Computed values

Sr2MnO3F(100) (space group P4/nmm), 3.8 Å thick film; HSE12s (remark: not the ground state); net magnetic moment: 0.57 μB per atom
Co2AgAl4 (space group R3m); DFT (PBEsol); net magnetic moment: 0.20 μB per atom
EuZn2Sn2(100) (space group P4/nmm), 6.8 Å thick film; HSE06 hybrid DFT; net magnetic moment: 1.42 μB per atom
Sr3RuO5 (space group Immm); HSE06 hybrid DFT; net magnetic moment: 0.04 μB per atom